Computed values

[r2SCAN] orthorhombic Mo2NiRh (Pmmn, orthorhombic): wavelength of the reflectance dip = 620 nm, minimum reflectance of the dip = 61 %
[r2SCAN+U] CuCoCrF6 (P-31c): effective density of states in the valence band at room temperature = 1.9e+21 cm⁻³, energy separation to the next valence band of the same spin = 0.00 eV, depth of the opposite-spin valence-band top below the VBM = 0.14 eV
[r2SCAN] monoclinic NiZn13 (C2/m, monoclinic): shear modulus = 41.9 GPa, Young modulus = 110 GPa, Poisson ratio = 0.32, crystallographic density Dx = 7.78 g/cm3, bulk modulus under hydrostatic loading = 101 GPa, universal anisotropy = 0.57
[r2SCAN] Pd3CuAs (P21/m): mean interband ε″ (800–2500 nm) = 43